Calculated properties

[r²SCAN] Ag/BeTe(001) contact: interfacial energy γ = 0.752 J/m^2
[r2SCAN+rVV10 with HSE06 band edges] tetragonal BaHI(001) with a hexagonal Nb3S4(11-20) overlayer (remark: this method failed a lab check: a barrier's change between two metals on one substrate): n-type SBH = 1.56 eV, p-type SBH = 1.93 eV
[r2SCAN+rVV10 with HSE06 band edges] trigonal HfS2(0001) with a trigonal La2O2S(0001) overlayer: valence band offset Ev(La2O2S) − Ev(HfS2) = 1.02 eV, conduction band offset Ec(La2O2S) − Ec(HfS2) = 3.26 eV
[r2SCAN+rVV10 with HSE06 band edges] orthorhombic Ba3GeO(010) with a cubic BN(110) overlayer: valence band offset Ev(BN) − Ev(Ba3GeO) = -3.98 eV, conduction band offset Ec(BN) − Ec(Ba3GeO) = 1.23 eV
[r2SCAN+rVV10 with HSE06 band edges] orthorhombic BaZnOS(110) with a cubic Mo(110) overlayer, fit 2 (remark: this method failed a lab check: a barrier's change between two metals on one substrate): n-type SBH = 1.46 eV, p-type SBH = 1.92 eV
[r2SCAN+rVV10] Cd(10-10)–1L-WSi2N4 interface: ΔE_vac on adding the sheet = -0.367 eV
[r2SCAN+rVV10 with HSE06 band edges] InSe(0001) [P6_3/mmc] with a hexagonal Zr(10-10) overlayer (remark: this method failed a lab check: a barrier's change between two metals on one substrate): n-type SBH = 0.756 eV, p-type SBH = 0.366 eV
[r2SCAN+rVV10] bilayer Zr2AsTe2: normal stiffness Kn = 52.3 GPa/nm, shear stiffness Ks = 19.3 GPa/nm, vertical gap between the layers' outermost atomic centres = 3.25 Å